First-principles data

formula & system & theory & remark & result \\
\hline
antiparallel bilayer of GaSe-type InS on SnSe2 in AbC BaaB stacking & sites lettered from the bottom, anions in capitals, strained to a common lattice & LDA & not checked against measurements & energy relative to AbC AccA stacking 6.20 meV per unit cell; van der Waals gap (distance between facing atomic planes) 2.836 Å; potential step ΔV (upper minus lower vacuum) -42.9 mV; in-plane rigid-layer mode frequency 16.1 1/cm; layer-breathing phonon frequency with the layers treated as rigid 26.7 1/cm \\
gas-phase ion-pair formation e⁻ + NbCl5(NMe3) → NbCl4(NMe3)⁺ + Cl⁻ + e⁻ & - & B2GP-PLYP-D3(BJ)//ωB97X-D3(BJ) & not checked against measurements & reaction threshold energy from thermochemistry at 0 K 6.36 eV \\
Ta(NH3)I5*-to-Ta(NH2)(HI)I4* step on an ε-TaN(10-11) slab terminated by N atoms & - & optB88-vdW//rev-vdW-DF2 & the same calculation in rev-vdW-DF2 missed its lab check; the path may rise further; only an estimate, as no saddle converged; further bonds break past the saddle; the top lies below the separated reactants or products & forward barrier E_a,fwd, referenced to the adsorbed reactant 0.61 eV \\
near-interface oxygen vacancy in the a-Al2O3/ZnO(11-20) stack & 2.3 Å into the ZnO from interface 1, total charge +2, reaction: H in the O vacancy + H on a nearby anion → the vacancy + H2 & HISS & one path at one site in one model; the H2 is bound to the site; a doubtful saddle; no saddle lies above both ends; not checked against measurements & E_a,fwd 1.25 eV \\
amorphous ternary oxide containing gallium and zinc in a mole ratio of 5 to 1 & Ga atom (bonded to 4 O; 3.53 Å from the defect) at interstitial H (charge +1; as a hydroxyl; nearest metals Ga at 2.5 Å, Ga at 2.6 Å, Ga at 3.1 Å, Ga at 3.4 Å and Ga at 3.5 Å) & LAK on r2SCAN geometries & such values missed their lab check; a learned potential made the glass & ⁷¹Ga C_Q -17.3 MHz \\
bixbyite scandium oxide & Nb substitutional on Sc (Nb_Sc), on the 8a site with 6 O neighbours at a mean 2.12 Å & r2SCAN with HSE06 band edges & - & no-phonon line energy for hole trapping by the defect in charge state +1 3.57 eV; Franck–Condon shift for hole capture at charge +1 0.89 eV; mean phonon energy E_ph for capture of a hole by the +1 charge state 76 meV; lower bound on the electron–phonon coupling strength (Huang–Rhys S) for hole capture at defect charge +1 11.8; classical activation barrier to radiationless hole capture at a centre of charge +1 2.00 eV; emission bandwidth at 300 K for hole capture by a center of charge +1 0.65 eV \\
gaseous H2O & name: water & binary-encounter-Bethe (BEB) theory on G0W0 levels//ωB97X-D3(BJ) & not checked against measurements & total electron-impact ionization cross section at 200 eV 2.13 Å²; total electron-impact ionization cross section at 500 eV 1.33 Å²; total electron-impact ionization cross section at 1000 eV 0.827 Å² \\
[Ce(C6H6O7)(H2O)5]²⁺(aq) & square antiprismatic, singlet, ligand bound by 1 alcohol O and 2 carboxyl O, protonated at carboxyl O ×2; ligand, in any protonation state: citrate & B3LYP-D4/C-PCM with 12 explicit outer waters & - & average of the Ce–O(alcohol) bond lengths 2.087 Å; average bond distance between Ce and the carboxyl O of the ligand 2.421 Å; average Ce–OH₂ bond length 2.505 Å; no. of H-bonds donated to outer H₂O 10; number of hydrogen bonds accepted from outer-sphere water molecules 7 \\